formula & symmetry & system & functional & remark & result & observed \\
\hline
tetragonal SrCaSbI & P4/mmm, #123 & (110) facet, slab thickness = 16.5 Å & r²SCAN+D3(BJ) & - & electron affinity 3.0 eV & - \\
Zn3CdSe4 & P-43m & - & Stillinger-Weber (force field) & - & highest zone-centre vibration of the computed cell 327.7 cm⁻¹; energy of mixing from CdSe and ZnSe in the F-43m structure 9.016 meV/atom & - \\
rhombohedral GeTiO3 & R-3, #148 & - & HSE06 & - & calculated smallest direct gap 2.486 eV & - \\
tetragonal ordered In0.2Ga0.8P & I-4, #82 & - & PBEsol & - & formation energy -0.4 eV/atom & - \\
monoclinic RhMnS4 & P2_1/c, #14 & (010) facet, slab thickness = 11.0 Å & PET-OMat-S (machine-learned potential) & - & surface energy 0.8 J/m2 & - \\
monoclinic ordered Al0.75Ga0.25P0.875Sb0.125 & Cm, #8 & - & PBE+D3(BJ) & doubtful & electron effective mass 0.40 m_e & - \\
rhombohedral Ti3Nb3Bi2 & R32, #155 & (10-10) facet, slab thickness = 4.3 Å & r2SCAN & doubtful: it includes the strain energy of another functional's geometry & surface energy 1.4 J/m2 & - \\
β-silicon nitride & - & (0001) facet, slab thickness = 4.4 Å & revPBE+D3 & - & electron affinity 4.6 eV & Si3N4 (amorphous): electron affinity 2.1 eV \\
tetragonal TiAgAl2 & P4/mmm, #123 & (110) facet, slab thickness = 10.2 Å & WC & - & density of states within about 0.2 eV of the Fermi level 0.650 states/eV per atom & - \\
monoclinic ordered In0.6Al0.4As0.8Sb0.2 & Cm, #8 & (010) facet, slab thickness = 8.5 Å & PBE & - & electron affinity 4.0 eV & - \\
monoclinic KAgSb2S4 & C2, #5 & - & MACE-MPA-0 (machine-learned potential) & - & highest zone-centre vibration of the computed cell 318.9 cm⁻¹ & - \\
trigonal In2GaPAs2 & P3m1, #156 & (11-20) facet, slab thickness = 6.3 Å & r2SCAN & - & ionization potential 5.3 eV & - \\